Computed values

With a mean-field microkinetic model on r2SCAN+rVV10//rev-vdW-DF2 (worse than guessing on published processes), we obtain for NiAl by thermal atomic layer deposition, Ni(iPr-amd)2, AlCl₃, H₂ (ABC sequence), on Al-terminated NiAl(100) (doses: 10 Pa for 2 s then 100 Pa for 10 s then 100 Pa for 10 s, with 5 s purges, iPr-amd: N,N'-diisopropylacetamidinate) (remark: this model missed its lab check; the model has no sink for the precursor's carbon, so any that stays limits growth; no growth of NiAl, with solid AlN favoured; that may be false, as this functional puts deposition too far uphill) a net Al growth per cycle (300 °C) of 0.00 atoms/nm², a net Ni growth per cycle (300 °C) of 0.00 atoms/nm², a net Al growth per cycle (400 °C) of 0.024 atoms/nm² and a net Ni growth per cycle (400 °C) of 0.022 atoms/nm². Calculations on thermal ALD of CuAl2 on Al-terminated θ-CuAl2(001) from Cu(hfac)(cod), then Al(CH3)2Cl, then H2 (doses: 10 Pa for 2 s then 100 Pa for 10 s then 100 Pa for 10 s, with 5 s purges, cod: 1,5-cyclooctadiene, hfac: hexafluoroacetylacetonate) with a mean-field microkinetic model on r2SCAN+rVV10//rev-vdW-DF2 (worse than guessing on published processes) (remark: this model missed its lab check; the precursor already loosens a ligand as it lands; the model has no sink for the precursor's carbon, so any that stays limits growth; saturation is unsure, as dense layers rebuild the surface; no growth of CuAl2, with solid Al2O3 favoured; that may be false, as this functional puts deposition too far uphill; the co-reactant alone keeps depositing its own metal; not yet steady) yield a net Al growth per cycle (300 °C) of 0.88 atoms/nm² and a net Cu growth per cycle (300 °C) of 0.026 atoms/nm². Calculations on thermal ALD of ZrAl3 on Al-terminated D023-ZrAl3(110) from ZrBr4, then Al(CH3CH(CH2)CH3)3 (doses: 10 Pa for 2 s then 100 Pa for 10 s, with 5 s purges) with a mean-field microkinetic model on rev-vdW-DF2 (worse than guessing on published processes) (remark: this model missed its lab check; the cycles deposit an excess of the co-reactant's metal, off the film's composition; the amount may depend on the film's assumed reach; the co-reactant alone keeps depositing its own metal) yield a net Al growth per cycle (300 °C) of 2.8e+06 atoms/nm², a net Zr growth per cycle (300 °C) of 4.6 atoms/nm², a net Al growth per cycle (400 °C) of 7.2e+06 atoms/nm² and a net Zr growth per cycle (400 °C) of 6.8 atoms/nm². Calculations on thermal ALD of Ni2Al3 on Al-terminated Ni2Al3(10-11) from Ni(acac)2, then Al(N(CH3)2)3, then H2 (doses: 10 Pa for 2 s then 100 Pa for 10 s then 100 Pa for 10 s, with 5 s purges, acac: acetylacetonate) with a mean-field microkinetic model on RPBE//rev-vdW-DF2 (worse than guessing on published processes) (remark: this model missed its lab check; the precursor already loosens a ligand as it lands; the model has no sink for the precursor's carbon, so any that stays limits growth; saturation is unsure, as dense layers rebuild the surface; no growth of Ni2Al3, with solid Al2O3 favoured; that may be false, as this functional puts deposition too far uphill) yield a net Al growth per cycle (100 °C) of 0.00 atoms/nm², a net Ni growth per cycle (100 °C) of 0.00 atoms/nm², a net Al growth per cycle (200 °C) of 0.00 atoms/nm² and a net Ni growth per cycle (200 °C) of 0.00 atoms/nm². Calculations on thermal ALD of RuAl on Al/Ru-terminated RuAl(110) from RuH2(PF3)4, then Al(C2H5)3 (doses: 10 Pa for 2 s then 100 Pa for 10 s, with 5 s purges) with a mean-field microkinetic model on r2SCAN+rVV10//rev-vdW-DF2 (worse than guessing on published processes) (remark: this model missed its lab check; growth from the precursor alone may be false; the slab's lower magnetic state isn't used; no growth of RuAl, with solid AlF3 favoured; that may be false, as this functional puts deposition too far uphill; the precursor alone deposits more if its residues can form a compound) yield a net Al growth per cycle (200 °C) of 0.00 atoms/nm² and a net Ru growth per cycle (200 °C) of 0.073 atoms/nm².